Calculated properties

crystal & case & functional & remark & result \\
\hline
fully OH-passivated Si(111) (one group on each first-layer atom) & band of the Si-O stretch of OH bonded to Si (5 modes per cell) at the reacting site before the step O-H* + MoO2Cl2 → O-MoO2Cl* + HCl, 1.2 nm² cell & r2SCAN+rVV10 & an idealized termination & harmonic wavenumber of the band's lowest mode 796 cm-1; harmonic wavenumber of the band's highest mode 834 cm-1 \\
α-cristobalite SiO2(101) with 4.9 single silanols per nm² & band of the bend of CH bonded to two C and Hf (the 6th highest in wavenumber of 6 such; 3 modes per cell) at the reacting site before the step O-Hf(C5H5)(NMe2)(OH)* + H2O → O-Hf(C5H5)(OH)2* + HNMe2 (earlier: HfCp(NMe2)3 binds at O-H and loses NMe2 as HNMe2, then H2O replaces the grafted group's NMe2 with OH, releasing HNMe2), 1.6 nm² cell & r2SCAN+rVV10 & such values missed their lab check in r2SCAN+rVV10 & harmonic wavenumber of the band's lowest mode 811 cm-1; harmonic wavenumber of the band's highest mode 832 cm-1; harmonic wavenumber (as seen by a field normal to the surface) 815 cm-1; harmonic wavenumber (as seen by a field parallel to the surface) 820 cm-1 \\
amorphous InGaZnO4 with 6.9 OH per nm² & band of the symmetric C-H stretch of CH3 bonded to Ga (2 modes per cell) at the reacting site before the step O-GaMe2* + H2O → O-GaMe(OH)* + CH4 (earlier: GaMe3 binds at O-H and loses Me as CH4), 1.2 nm² cell & r2SCAN+rVV10 & such values missed their lab check in r2SCAN+rVV10; one small patch, and a learned potential made the glass & harmonic wavenumber of the band's lowest mode 3007 cm-1; harmonic wavenumber of the band's highest mode 3015 cm-1 \\
hydroxylated alpha-Al$_{2}$O$_{3}$ (0001) carrying 15.3 × 10¹⁴ bridging OH/cm² & band of the O-H stretch of weakly hydrogen-bonded OH bonded to two Al (the lower in wavenumber of 2 such; 2 modes per cell) at the reacting site after the step Ru(chd)(CO)3 → Ru(chd)(CO)2* + CO (chd = 1,3-cyclohexadiene), 1.4 nm² cell & r2SCAN+rVV10 & such values missed their lab check in r2SCAN+rVV10; the product may have lower forms & harmonic wavenumber of the band's lowest mode 3744 cm-1; harmonic wavenumber of the band's highest mode 3761 cm-1 \\